Simulation summary

GGA-PBEsol predicts that randomly placed Hf atoms on Al sites in Al [Fm-3m] (12.0 per 100 lattice sites) has a density of states at the Fermi level of 0.46 states/(eV atom).

r²SCAN gives a free-standing 0.37 nm thick (010) film of Ni2Si [Pnma] (2 atomic layers) a density of states at the Fermi level of 0.936 states/(eV atom).

GGA-PBEsol gives randomly placed Re atoms on Ti sites in titanium disilicide [Fddd, orthorhombic] (9% of Ti sites, equivalent to 2.9 per 100 total lattice sites) a density of states at the Fermi level of 0.27 states/(eV atom).

RPBE on rescaled r2SCAN geometries predicts that a free-standing 0.4 nm thick (11-20) film of Ni2Al3 [P-3m1, trigonal] (2-atomic-layer-thick film) has a density of states at the Fermi level of 0.865 states/(eV atom).

GGA-PBEsol gives randomly placed Zn atoms on Al sites in CuAl2 [I4/mcm] (6.2 per 100 lattice sites, or 9% of the Al sites) a density of states at the Fermi level of 0.36 states/(eV atom).

r²SCAN predicts that a free-standing 0.64 nm diameter [001] nanowire of ditantalum silicide [I4/mcm, tetragonal] (modeled as a periodic Ta6Si4 cell of 10 atoms) (remark: magnetic here, unlike the bulk, perhaps spuriously; functionals differ widely on its moments) has a density of states at the Fermi level (broadened, with the Fermi level inside its gap) of 0.0024 states/(eV atom).

PBEsol on rescaled r2SCAN geometries predicts that a free-standing 1.86 nm thick (110) film of cobalt monosilicide [P213, cubic] (36-atomic-layer slab, Si-terminated on both sides, each cut 0.58 Å above the next Co/Si layer) (remark: functionals differ widely on its moments) has a density of states at the Fermi level of 0.458 states/(eV atom).

r2SCAN on PBEsol geometries predicts that randomly placed F atoms on C sites in TaC [Fm-3m] (12.0 per 100 lattice sites, or 24% of the C sites) (remark: the lattice partly rebuilt itself on relaxing) has a density of states at the Fermi level of 0.32 states/(eV atom).

GGA-PBEsol gives randomly placed W atoms on Al sites in ruthenium monoaluminide [Pm-3m, cubic] (24% of Al sites, equivalent to 11.8 per 100 total lattice sites) a density of states at the Fermi level of 0.33 states/(eV atom).

RPBE on rescaled r2SCAN geometries gives a free-standing 1.05 nm diameter [10-10] nanowire of rhenium [P63/mmc, hexagonal] (28 atoms per unit cell) (remark: functionals differ widely on its moments) a density of states at the Fermi level of 1.22 states/(eV atom).

PBEsol on rescaled r2SCAN geometries predicts that a free-standing 1.18 nm thick (001) film of ditungsten nitride [I41/amd, tetragonal] (atomic layers: 18, termination: W on N (both surfaces), as-cut outer layer spacing: 0.14 Å) has a density of states at the Fermi level of 0.594 states/(eV atom).

GGA-PBEsol predicts that randomly placed Ga atoms on Mo sites in molybdenum [Im-3m, cubic] (defect-to-lattice-site ratio 3.0:100) has a density of states at the Fermi level of 0.56 states/(eV atom).

LDA on PBEsol geometries gives amorphous Ni3Al (melt-quenched, begun with parallel moments) (remark: a learned potential made the glass) a density of states at the Fermi level of 0.82 states/(eV atom) and an energy above the Pm-3m crystal of 0.182 eV/atom.

LDA on PBEsol geometries gives randomly placed interstitial B atoms in cobalt metal [P63/mmc, hexagonal] (3.1 for every 100 sites of the host lattice, starting from ferromagnetic order) a density of states at the Fermi level of 0.87 states/(eV atom).

LDA on PBEsol geometries predicts that randomly placed Al atoms on Zr sites in Zr3Al [Pm-3m, cubic] (8% of Zr sites, equivalent to 5.8 per 100 total lattice sites) has a density of states at the Fermi level of 0.75 states/(eV atom).

PBEsol on rescaled r2SCAN geometries predicts that a free-standing 0.78 nm thick (110) film of tantalum(III) nitride [Fm-3m, cubic] (5-atomic-layer-thick film) has a density of states at the Fermi level of 0.428 states/(eV atom).

RPBE on rescaled r2SCAN geometries gives a free-standing 0.42 nm thick (111) film of osmium monosilicide [Pm-3m, cubic] (5-layer slab, Si-terminated on both sides) a density of states at the Fermi level of 0.823 states/(eV atom).

LDA on PBEsol geometries predicts that randomly placed Mg atoms on Cu sites in copper [Fm-3m, cubic] (defect-to-lattice-site ratio 25.0:100) (remark: the lattice partly rebuilt itself on relaxing; a cell changed shape, which a film might not allow) has a density of states at the Fermi level of 0.32 states/(eV atom).

PBEsol on rescaled r2SCAN geometries gives a free-standing 0.55 nm thick (001) film of hafnium disilicide [Cmcm, orthorhombic] (3-atomic-layer-thick film) a density of states at the Fermi level of 0.528 states/(eV atom).

RPBE on rescaled r2SCAN geometries gives a free-standing 0.65 nm thick (11-20) film of MoP [P-6m2] (4 atomic layers, with 5.6 F atoms/nm² adsorbed in an ordered layer on the top face) a density of states at the Fermi level (per atom of the conductor) of 0.670 states/(eV atom).

r2SCAN on PBEsol geometries gives randomly placed Zn atoms on Ta sites in elemental tantalum [Im-3m, cubic] (defect-to-lattice-site ratio 3.0:100) a density of states at the Fermi level of 1.1 states/(eV atom).

r2SCAN on PBEsol geometries predicts that amorphous-phase Ru24Mo36N40 (rapidly cooled from the liquid state) (remark: a learned potential made the glass) has a density of states at the Fermi level of 0.52 states/(eV atom).

r²SCAN gives a free-standing 1.24 nm thick (111) film of NiSi2 [Fm-3m] (12 atomic layers, both faces Si-terminated and cut 0.78 Å above the next Ni layer, with 8 N atoms/nm² adsorbed in an ordered layer on the top face) (remark: the adsorbed layer is unstable against desorbing as molecules) a density of states at the Fermi level (per atom of the conductor) of 0.207 states/(eV atom).

LDA on PBEsol geometries predicts that randomly placed Ti atoms on Al sites in nickel monoaluminide [Pm-3m, cubic] (24% of Al sites, equivalent to 11.8 per 100 total lattice sites) has a density of states at the Fermi level of 0.50 states/(eV atom).